Simulation summary

Within HSE06-D3(BJ)//r2SCAN+rVV10, the reaction O-H* + ZrCl4 → O-ZrCl3* + HCl (first ligand exchange) on hydroxylated bixbyite In2O3(111) with 3.4 bridging OH nm⁻² (1.78 nm² supercell) (remark: not checked against measurements) is found to have a ΔE_rxn (separated reactants → separated products) of -1.14 eV and a reaction energy ΔE at the best site sampled, with reactants and products at infinite separation of -1.48 eV.

An O atom (bonded to 2 Ga and 1 Zn; 2.96 Å from the defect) at an O vacancy (charge 0; the missing O was bonded to 2 Ga and 1 Zn; nearest metals Zn at 1.4 Å, Ga at 1.7 Å, Ga at 3.0 Å, Ga at 3.1 Å and Ga at 3.4 Å) in amorphous Ga-Zn-O with Ga:Zn = 1:1 was studied in r2SCAN (remark: not checked against measurements; a learned potential made the glass; with the core hole its sign may differ), where its ΔE_B(O 1s, initial state) with respect to the pristine-film O average equals 0.18 eV and its initial-state O 1s core-level shift (CLS) from the same atom's binding energy in the pristine structure equals -0.14 eV.

An ordered monolayer of the silanetriol C4H12O3Si (O-H* + R-Si(OH)3 → O-Si(OH)2R* + H2O, R = butyl) on hydroxyl-covered m-ZrO2(-111) bearing 4.5 bridging OH/nm² (surface density 2.25 molecules per nm², 1 in each cell) was studied in rev-vdW-DF2 (remark: this kind of calculation missed its lab check; such changes were mostly too negative; the silanes aren't cross-linked; protons moved, so the layer isn't quite the equation's product; includes a rearrangement of the surface), where its vacuum level shift ΔE_vac on coating, excluding band bending equals -0.70 eV.

O interstitial in amorphous In-Ga-O (In:Ga = 1:5) (at a site where it rests at charge 0 as a peroxide ion, with O bonded to Ga at 1.86 Å, Ga at 2.35 Å, and O bonded to Ga at 2.04 Å, Ga at 2.19 Å, In at 2.32 Å) was studied in HSE06 (remark: a learned potential made the glass; not checked against measurements, and a related check on crystals missed; a single hole may be bound too weakly; one site in one model; includes a lasting rearrangement of the glass), where its effective correlation energy U equals -0.89 eV.

Within HSE06 ΔSCF on r2SCAN+rVV10 geometries, a Cl atom (in Cl3Ga; bonded to Ga, and to Si of the surface) of reacted GaCl3 (inserted into a surface Ge-Si bond) on Si0.5Ge0.5(100)-(2×1), with one H on each dimer atom (coverage 0.82 per nm²) (remark: its lab check passed, but had no case like this; one random arrangement of the alloy; other products may be lower) is found to have a Cl 2p3/2 BE (vs. E_vac of the adsorbate-free surface, one-point calibration to experiment) of 204.41 eV.

the reaction Ni(EtCp)2* + H* → Ni(EtCp)* + EtCpH* on Al-terminated NiAl(100) (EtCpH: 1-ethylcyclopentadiene) was studied in RPBE//rev-vdW-DF2 (remark: this method puts whole depositions too far uphill), where its surface reaction energy ΔE, each adsorbate in its own cell equals -3.01 eV.

Within r2SCAN, an O atom (bonded to 1 In and 3 Zn; 2.76 Å from the defect) at interstitial H (charge -1; as H on metal; nearest metals Zn at 1.7 Å, Zn at 1.7 Å, Zn at 2.6 Å, Zn at 2.7 Å and Zn at 2.9 Å) in amorphous In-Zn oxide (In:Zn = 1:2) (remark: such values missed their lab check; a learned potential made the glass; usually not the lowest form at this charge; includes a lasting rearrangement of the glass) is found to have a ¹⁷O quadrupole coupling constant (C_Q) of -3.08 MHz and an EFG tensor asymmetry of 0.66.

the oxygen interstitial (O_i) in the vicinity of the SiO2–4H-SiC(11-20) interface (7.4 Å into the 4H-SiC from interface 2, bonded to 1 C + 2 Si at charge +2, bonded to 4 Si at charge -2, Fermi level at the VBM of 4H-SiC, against O2 molecules) was studied in r2SCAN (remark: one site in one model; its depth differs with its charge; not checked against measurements), where its defect formation energy in charge state -2 equals 5.16 eV.

An ordered monolayer of the phosphonic acid C12H24F3O3P (R-PO(OH)2 → RPO3H* + ½ H2, R = 12,12,12-trifluorododecyl) on unmodified nickel (111) (surface density 3.85 molecules per nm², 1 in each cell) was studied in rev-vdW-DF2, where its number of gauche defects in the tails equals 0 per cell, its average number of bonds between adsorbate and surface, N_b equals 2 per molecule and its average adsorbate–substrate bond length d(O–Ni) equals 1.98 Å.

Within HSE06 ΔSCF on r2SCAN+rVV10 geometries, an F atom (in F4HMoO; bonded to Mo; accepting an H bond from O; one of 4 alike) of the adsorbed product of the step O-MoF5* + H2O → O-MoF4(OH)* + HF (earlier: MoF6 binds at O-H and loses F as HF) on amorphous InGaZnO4 surface with OH at an areal density of 6.9 nm⁻² (adsorption density 0.86 nm⁻²) (remark: not checked against measurements; one small patch, and a learned potential made the glass; the surface is metastable, as it has a lower form; the product may have lower forms) is found to have a F 1s XPS chemical shift referenced to the F atom bonded to Mo in the free MoF6 molecule of -3.65 eV.

the surface reaction Ru(cyclo[CCHCHCHCH])(C2H5)(CO)2_ads → Ru(C2H5)(CO)2_ads + cyclo[CCHCHCHCH]_ads on Ru(10-15) was studied in harmonic transition-state theory on optB88-vdW//rev-vdW-DF2 (remark: the same calculation in rev-vdW-DF2 missed its lab check on barriers; an adsorbate's ring lies on the surface, and has nearly left its metal), where its lg(k_fwd/s⁻¹) at 200 °C equals 7.0, its lg(k_fwd/s⁻¹) at 300 °C equals 8.2 and its lg(k_fwd/s⁻¹) at 400 °C equals 9.0.

Within r2SCAN+rVV10 on rev-vdW-DF2 geometries, an ordered monolayer of the carboxylic acid C13H23F3O2 (R-COOH → RCOO* + H*, R = 12,12,12-trifluorododecyl, H* on a surface anion) on clean wurtzite ZnO(10-10) (surface density 2.98 molecules per nm², 1 in each cell) (remark: not checked against measurements) is found to have a reaction energy per molecule relative to the uncoated surface and gas-phase molecules (negative = favorable) of -3.46 eV.

Within r2SCAN on HSE06 geometries, a complex of an O vacancy and a Li substitutional on Ga (VO–LiGa) in monoclinic gallium oxide (charge -1, spin 1/2, on the O site with 3 Ga at a mean 1.91 Å and the Ga site with 6 O at a mean 2.00 Å, about C1 symmetry, nucleus: O with 3 Ga at 1.83 to 1.95 Å, 3.26 Å from the atom with the most spin) (remark: this charge is never the stable one) is found to have a ¹⁷O NQCC of 4.90 MHz and a Voronoi spin population of the atom of 0.026 electrons.

Within r2SCAN on PBEsol geometries, amorphous Ti54W36N10 (a-Ti54W36N10) (generated by melt quenching) (remark: a learned potential made the glass) is found to have an approximate titanium share of the summed partial densities of states at the Fermi energy of 64 %, an approximate tungsten share of the summed partial densities of states at the Fermi energy of 35 % and an approximate nitrogen share of the summed partial densities of states at the Fermi energy of 1 %.

An O atom (bonded to 1 In, 1 Ga and 1 Zn; 2.89 Å from the defect) at an O vacancy holding one H (charge +1; as H on metal; the missing O was bonded to 3 In and 1 Ga; nearest metals Ga at 1.9 Å, In at 2.2 Å, In at 2.3 Å, In at 2.7 Å and Zn at 3.0 Å) in amorphous In-Ga-Zn oxide (In:Ga:Zn = 3:1:2) was studied in r2SCAN (remark: not checked against measurements; a learned potential made the glass; without the cell's charged background, about 0.2 eV higher per unit of positive charge; with the core hole its sign may differ), where its ΔE_B(O 1s, initial state) with respect to the pristine-film O average equals 0.02 eV and its initial-state O 1s core-level shift (CLS) from the same atom's binding energy in the pristine structure equals 0.12 eV.

diffusion of C along the Σ11 (332)[1-10] symmetric tilt GB in fcc Cu was studied in PBEsol (remark: the same calculation in r2SCAN missed its lab check), where its energy of C in the substitutional position above its ground-state configuration there equals 0.96 eV and its energy penalty for interstitial occupancy by C relative to its most stable state there equals 0.00 eV.